Simulation summary

According to MEAM (force field), Si7C3 (space group R3m) (remark: doubtful: it relaxed to a cell whose proportions differ from the given one's by over 8%) has a V/N of 14.1 Å3/atom.

At the PBEsol level, W<sub>3</sub>Mo<sub>5</sub> intermetallic (space group Cmm2) (+2.4% [100] uniaxial strain) shows a V/N of 15.7 Å3/atom.